TaNb3C2 (space group Pmn21), (100) surface, 9.2 Å film by DFT (LDA) (remark: doubtful: it includes the strain energy of another functional's geometry) → surface energy γ 3.69 J/m²
Cd5Te6Zn (space group R3) by DFT-HSE06 → computed max. energy gap near EF 1.614 eV, computed gap between the highest occupied and lowest unoccupied levels 1.614 eV
ZrAl17B36 (space group R-3m) by DFT-PBEsol → DOS near EF (about ±0.4 eV) 0.115 states/eV per atom
La2Ni2Sn (space group P4/mbm), (100)-oriented surface, t_film = 11.2 Å by DFT-HSE06 (remark: doubtful) → E_vac − EF 2.33 eV
AsFrZn (space group P63/mmc) by B3LYP → computed max. energy gap near EF 0.995 eV, computed gap between the highest occupied and lowest unoccupied levels 0.995 eV
AuSnBi (space group F-43m), (110) surface, 7.2 Å film by r²SCAN+SOC → computed bandgap energy 0.00 eV
CaGe6Ru4 (space group I-42m) by DFT-HSE06 → computed bandgap energy 0.00 eV
As3MoNb (space group C2/m) by HLE17 → DOS near EF (about ±0.4 eV) 0.523 states/eV per atom